Ba2TiSi2O8 (P4bm), +4.5% biaxial strain in the (001) plane by r2SCAN (remark: doubtful) → me* 3.04 m0
TiRuO3 (R3c), at 5 GPa by PW91 → me* 1.28 m0